We ran DFT-PBEsol on AuNbTi2 in #225 and found that its mean atomic volume is 16.1 Å³ per atom.

We ran DFT-PBEsol on Cs3At2IBr3Cl3 in #8 and found that its calculated Eg^dir is 1.855 eV.

When CoHf4Si in #97 is calculated with WC (remark: doubtful: it includes the strain energy of another functional's geometry), the formation energy is -0.49 eV per atom.

When AgRbSe in #129 is calculated with SG4 (remark: doubtful), the harmonic mean of the directional hole effective masses is 0.688 mₑ.

When RuPdP in F-43m is calculated with DFT-r2SCAN, the electron-phonon resistivity at 300 K is 5.3 uOhm cm.

We ran DFT-HSE06 on In3AgLa2 in #156 (remark: without LO-TO splitting) and found that its highest optical phonon frequency at Γ is 157 cm^-1.

We ran PET-OMAD-S (machine-learned potential) on rocksalt SrO in #225 (+1.2% shear strain between [001] and [110]) and found that its minimum optical phonon frequency ω_min at the Γ point (imaginary modes negative) is 194.7 cm^-1.

We ran r²SCAN+D3(BJ) on In2S3 in #8 and found that its cell length a is 6.676 Å, its b is 3.780 Å, its c-axis length is 9.313 Å, its volumetric mass density is 4.753 g/cc, its average distance from each atom to its closest neighbor is 2.517 Å and its mean nearest-neighbour (NN) distance of sulfur for a coordination number of 3 is 2.564 Å. As measured, In2S3 (β, I41/amd) has a density of 4.613 g/cm³ (single crystal).